- a-InGaZnO (In:Ga:Zn = 4:2:3), O atom (bonded to 3 In and 1 Zn; 3.39 Å from the defect) at an O vacancy with one H 3.5 Å away (charge -1; as H on metal; the missing O was bonded to 3 In and 1 Zn; the metals nearest to the vacant site are In at 1.9 Å, In at 2.2 Å, In at 2.2 Å, In at 2.4 Å and Zn at 2.9 Å): r2SCAN (remark: not checked against measurements; a learned potential made the glass; it may ionize in a larger cell; metals trap two of the electrons, and in HSE06 such forms are almost never as stable as charge +1; without the cell's charged background, about 0.2 eV higher per unit of positive charge; with the core hole its sign may differ) initial-state O 1s binding-energy shift (relative to its element's mean in the defect-free film) 0.23 eV, initial-state O 1s binding-energy shift (relative to the same atom without the defect) 0.15 eV
- 4H-SiC, substitutional W on the C site, 4H, W_C(h) in an off-center, vacancy–interstitial-complex-like geometry, charge +3, 1 unpaired electron: r2SCAN displacement of W from the lattice site 1.59 Å
- amorphous Ga-Zn oxide (Ga:Zn = 1:1), Ga atom (bonded to 4 O; 2.77 Å from the defect) at interstitial H (charge -1; as a hydroxyl; nearest metals Ga at 2.4 Å, Ga at 2.6 Å, Zn at 2.7 Å, Ga at 2.8 Å and Ga at 2.8 Å): r2SCAN (remark: not checked against measurements; a learned potential made the glass; metals trap two of the electrons; without the cell's charged background, about 0.2 eV higher per unit of positive charge; with the core hole its sign may differ) initial-state Ga 1s binding-energy shift (relative to its element's mean in the defect-free film) 0.08 eV, initial-state Ga 1s binding-energy shift (relative to the same atom without the defect) 0.01 eV
- Ge(111) surface whose outermost atoms are each bonded to one terminal H, ordered monolayer of the alkyne C8H6 (Ge-H* + R-C≡CH → Ge-CH=CHR*, R = phenyl), 3.61 molecules/nm², 2 per cell: rev-vdW-DF2 (remark: this kind of calculation missed its lab check; such tilts were far too large) mean tilt of the tails from the surface normal 10 degrees
- a-InGaZnO (In:Ga:Zn = 10:1:1), Ga atom (bonded to 4 O; 3.90 Å from the defect) at an O vacancy (charge +2; the missing O was bonded to 2 In and 1 Zn; nearest metals In at 2.4 Å, Zn at 2.5 Å, In at 2.6 Å, In at 3.3 Å and In at 3.6 Å): LAK on r2SCAN geometries (remark: such values missed their lab check; a learned potential made the glass; the structure isn't a minimum in HSE06; includes a lasting rearrangement of the glass) quadrupole coupling C_Q of ⁷¹Ga 20.1 MHz
- uncharged aqueous species [Ru(C6H5O7)(OH)(H2O)2], octahedral, triplet, ligand bound by 1 alcohol O and 2 carboxyl O, protonated at carboxyl O; ligand, in any protonation state: citrate: ωB97M-V/SMD//B3LYP-D4 with no outer waters Wiberg bond order from Ru to the ligand's alcohol O 0.81, lowest Wiberg bond order from Ru to the ligand's carboxyl O 0.42, highest Wiberg bond order from Ru to the ligand's carboxyl O 0.53, Wiberg bond order from Ru to hydroxide 0.77, lowest Wiberg bond order from Ru to water 0.27, highest Wiberg bond order from Ru to water 0.30
- zircon (ZrSiO4), complex formed by substitutional F on the O site and substitutional N on the O site, charge +1, spin 1/2, about Cs symmetry, nucleus: Zr with 6 O at 2.07 to 2.25 Å, 1 N at 2.22 Å and 1 F at 2.61 Å, 2.22 Å from the atom with the most spin: PBEsol on HSE06 geometries (remark: the isotropic part lacks core polarization) axial ⁹¹Zr hyperfine coupling b (A∥ = a + 2b) 0.85 MHz
- organosilicate glass (SiCOH) with CH2 as a quarter of its bridges (modelled as Si32C16O48H32), reaction Si-O + CH3OH → Si-OCH3 + H-O of one molecule with one Si-O bond, at one 1.62 Å bond picked as typical, with the attacked Si bonded to 3 O and 1 C, and the leaving O to 2 Si at an angle of 143° to the bond, at the transition state: r2SCAN+rVV10 (remark: the glass is a bond-switching model; a higher saddle may lie on the way) distance from the attacked Si to the leaving O 2.03 Å, distance from the attacked Si to the molecule's O 1.74 Å, distance from the molecule's O to the transferred H 1.69 Å, distance from the leaving O to the transferred H 0.99 Å